Calculated properties

We ran HSE on Cd on Hf's site in monoclinic HfO2 in P21/c (net spin 1 μB at charge -1 and 0 μB at charge -2) (remark: one charge is never the lowest (negative U); the host also self-traps holes; such energies were too low in their lab check) and found that its vertical transition energy for radiative hole capture, initial charge state -2 is 0.18 eV and its vertical photoionization energy for hole emission from charge state -1 is 2.40 eV.